Computed values

Crystal & Space group & experiment & Method & Result \\
\hline
Cs$_{2}$NaNi$_{3}$RhTe$_{6}$ & R$\bar{3}$m & - & r2SCAN & density 5.80 g/cm³; energy above competing phases 38 meV/atom; cohesive energy 3.32 eV/atom \\
Ru$_{3}$Ir & P6$_{3}$/mmc & - & r2SCAN & density 15.06 g/cm³; energy above competing phases -10 meV/atom; cohesive energy 6.56 eV/atom; states at Fermi level 0.74 per eV per atom \\
alpha-PbO2-type stannic oxide & Pbcn & SnO2 (P42/mnm): cohesive energy 1381.1 kJ/mol, or 4.7714 eV per atom (enthalpy of atomisation at 298.15 K); SnO2 (phase not stated): density 6950 kg/m³ (tetragonal) & r2SCAN & density 7.03 g/cm³; energy above competing phases 17 meV/atom; cohesive energy 4.83 eV/atom \\
CdAs2Cl2 & R-3m & - & r2SCAN+D4 & density 4.31 g/cm³; energy above competing phases 28 meV/atom \\